Computed values

mBEEF gives the neutral V_C defect (site 2 of 4) in C₃HfTi₅ (C2/m) (36-atom host supercell) a near-Fermi-level density of states (DOS, window half-width ≈ 0.4 eV) of 0.714 states/eV per atom.
HSE06 predicts that the neutral Y_Ga defect (5-fold site) in Ga₆Y (P4/nbm) (28-atom host supercell) has a near-Fermi-level density of states (DOS, window half-width ≈ 0.4 eV) of 0.270 states/eV per atom.
AM05 predicts that the neutral V_Ni defect (next to 3 In, 5 Ni and 3 Sn) in In₂Ni₆SbSn (P6̄m2) (30-atom host supercell) has a near-Fermi-level density of states (DOS, window half-width ≈ 0.4 eV) of 0.644 states/eV per atom.
r²SCAN+D3(BJ) predicts that the neutral Bᵢ defect in Ca₃Zn (Cmcm) (24-atom host supercell) has a near-Fermi-level density of states (DOS, window half-width ≈ 0.4 eV) of 0.895 states/eV per atom.
PBEsol gives the neutral Fᵢ defect in BaFeO₄Sr (Cmcm) (28-atom host supercell) a near-Fermi-level density of states (DOS, window half-width ≈ 0.4 eV) of 0.326 states/eV per atom, a spin polarisation near the Fermi level of -56.27 %, a total magnetic moment per cell of 13.64 μ_B and a largest on-site spin moment of 3.141 μ_B.
HSE12 gives Pt₃Si (C2/m) a near-Fermi-level density of states (DOS, window half-width ≈ 0.4 eV) of 0.169 states/eV per atom.
PBEsol gives Mn substituting for Nb in Nb3Rh (Pm-3n) (1 in 24) a near-Fermi-level density of states (DOS, window half-width ≈ 0.4 eV) of 0.923 states/eV per atom, a spin polarisation near the Fermi level of 0.97 % and a largest on-site spin moment of 2.189 μ_B.
BEEF-vdW gives Mg2Rh4SnGe (P4/mmm) a near-Fermi-level density of states (DOS, window half-width ≈ 0.4 eV) of 0.449 states/eV per atom.
r²SCAN+rVV10 gives the Pd_Ru defect in Ir₃Ru (I4/mmm) (1-in-8 replacement) a near-Fermi-level density of states (DOS, window half-width ≈ 0.4 eV) of 0.845 states/eV per atom.
OFR2 gives the neutral v_Ta defect (next to 1 Au, 3 Ta and 12 V) in AuTa₃V₈ (P3m1) (36-atom host supercell) a near-Fermi-level density of states (DOS, window half-width ≈ 0.4 eV) of 1.084 states/eV per atom.
r2SCAN gives AgCu₃Sr₄Zn₂ (Cm) a near-Fermi-level density of states (DOS, window half-width ≈ 0.4 eV) of 0.506 states/eV per atom, a G_Hill of 16.31 GPa, a Hill Young's modulus EH of 42.73 GPa, a frequency of the highest optical mode at Γ in the computed cell of 226.3 cm^-1, a mixing enthalpy with respect to Immm Sr₂Cu₂Zn and Immm Sr₂Ag₂Zn of 0.264 meV/atom and a Poisson's ratio (Voigt–Reuss–Hill average) of 0.310.
PBEsol gives a neutral O interstitial in MnPtNi2 (P4/mmm) (32-atom cell) a near-Fermi-level density of states (DOS, window half-width ≈ 0.4 eV) of 1.063 states/eV per atom and a spin polarisation near the Fermi level of 15.26 %.
LDA gives AuSiSr (P3̄m1) a near-Fermi-level density of states (DOS, window half-width ≈ 0.4 eV) of 0.632 states/eV per atom.
PBEsol gives the neutral V_Ni defect (site 1 of 3) in Al₆CoCu₂Ni₃ (Amm2) (24-atom host supercell) a near-Fermi-level density of states (DOS, window half-width ≈ 0.4 eV) of 0.396 states/eV per atom.
HSE06 predicts that the neutral Ga_Al defect (9-fold site) in Al₂Ca₂Ga (C2/m) (30-atom host supercell) has a near-Fermi-level density of states (DOS, window half-width ≈ 0.4 eV) of 0.345 states/eV per atom.
HSE12 predicts that AuMnPd₂ (P4/mmm) has a near-Fermi-level density of states (DOS, window half-width ≈ 0.4 eV) of 0.216 states/eV per atom, a spin polarisation near the Fermi level of -1.07 % and a largest on-site spin moment of 4.574 μ_B.
SCAN predicts that NbS₅Se₃W₃ (P3m1) has a near-Fermi-level density of states (DOS, window half-width ≈ 0.4 eV) of 0.196 states/eV per atom.
TPSS gives the neutral V_Ir defect in IrRu₂Si₃ (P4/mmm) (24-atom host supercell) a near-Fermi-level density of states (DOS, window half-width ≈ 0.4 eV) of 0.253 states/eV per atom.
HISS predicts that P substituting for S in V2CS (R-3m) (1 in 7) has a near-Fermi-level density of states (DOS, window half-width ≈ 0.4 eV) of 0.387 states/eV per atom.
HSE06 gives Ge₇Rh₅ (I4mm) a near-Fermi-level density of states (DOS, window half-width ≈ 0.4 eV) of 0.326 states/eV per atom.
PBEsol gives the neutral Hᵢ defect in GeW₃ (Pm3̄n) (32-atom host supercell) a near-Fermi-level density of states (DOS, window half-width ≈ 0.4 eV) of 0.457 states/eV per atom.
r²SCAN-L gives the Cd_Pd defect (6-fold site) in BaPd₅ (P6/mmm) (1-in-30 replacement) a near-Fermi-level density of states (DOS, window half-width ≈ 0.4 eV) of 0.832 states/eV per atom.
r2SCAN gives the neutral Rhᵢ defect in CaO₆Rh₂ (P3̄1m) (27-atom host supercell) a near-Fermi-level density of states (DOS, window half-width ≈ 0.4 eV) of 0.372 states/eV per atom, a spin polarisation near the Fermi level of -48.95 %, a total magnetic moment per cell of 8.998 μ_B and a largest on-site spin moment of 0.850 μ_B.
PBEsol gives MnNb₅ (P4/mmm) a near-Fermi-level density of states (DOS, window half-width ≈ 0.4 eV) of 0.977 states/eV per atom.
PBEsol gives the Mn_Mo defect in MoPdTi₂ (P4/mmm) (1-in-8 replacement) a near-Fermi-level density of states (DOS, window half-width ≈ 0.4 eV) of 0.733 states/eV per atom.
PBEsol predicts that GdInNi₂Pd₂ (Imm2) has a near-Fermi-level density of states (DOS, window half-width ≈ 0.4 eV) of 0.682 states/eV per atom, a spin polarisation near the Fermi level of -0.30 % and a largest on-site spin moment of 6.967 μ_B.
SG4 predicts that C₄HfTa₄ (I4/m) has a near-Fermi-level density of states (DOS, window half-width ≈ 0.4 eV) of 0.382 states/eV per atom.
r2SCAN predicts that Ir₂Rh₃ (P1̄) has a near-Fermi-level density of states (DOS, window half-width ≈ 0.4 eV) of 1.110 states/eV per atom.
r2SCAN gives Au₅GeZn₄ (P4/mmm) a near-Fermi-level density of states (DOS, window half-width ≈ 0.4 eV) of 0.238 states/eV per atom.
PBEsol gives HfTiMo2N2 (Imma) a near-Fermi-level density of states (DOS, window half-width ≈ 0.4 eV) of 0.497 states/eV per atom, a G_Hill of 147.8 GPa, a Hill Young's modulus EH of 374.7 GPa, a frequency of the highest optical mode at Γ in the computed cell of 627.0 cm^-1, a mixing enthalpy with respect to P4/nmm HfMoN and P4/nmm TiMoN of 21.33 meV/atom and a Poisson's ratio (Voigt–Reuss–Hill average) of 0.267.
HSE06 gives CN₆Zr₇ (C2/m) a near-Fermi-level density of states (DOS, window half-width ≈ 0.4 eV) of 0.271 states/eV per atom.
r2SCAN gives the Zr_Ba defect in Ba₄BiSe₂ (I4₁/amd) (1-in-16 replacement) a near-Fermi-level density of states (DOS, window half-width ≈ 0.4 eV) of 0.656 states/eV per atom.